Computed values

Within r2SCAN+U+rVV10, Rb2LiMoCl6 [Fm-3m] is found to have a compression modulus of 30 GPa.
Gd1 Ru4 Sb2 Sn4 [I-42m] was studied in r²SCAN, where its compression modulus equals 132 GPa.
BaRhAs [P63/mmc] was studied in r2SCAN+rVV10, where its compression modulus equals 77 GPa.
Na2 O3 V1 [Pnma] was studied in r²SCAN, where its compression modulus equals 72 GPa.
Os4 Zr11 [Fm-3m] was studied in r²SCAN, where its compression modulus equals 143 GPa.
KIn5S8 [C2/m] was studied in r²SCAN, where its compression modulus equals 43 GPa.
As2 Mo1 O6 [Fmm2] was studied in r2SCAN+rVV10, where its compression modulus equals 60 GPa.
Ga4 O7 Pb1 [Pmn2_1] was studied in r²SCAN, where its compression modulus equals 39 GPa.
Ni1 S1 Y2 [Cmcm] was studied in r²SCAN, where its compression modulus equals 87 GPa.
Within r2SCAN+rVV10, SrCu2Al3 [Cmcm] is found to have a compression modulus of 79 GPa.
Within r2SCAN+rVV10, Br6 In2 Sn1 [P-1] is found to have a compression modulus of 10 GPa.
Within r2SCAN+rVV10, Ca1 Cl4 Pb1 [C2/m] is found to have a compression modulus of 18 GPa.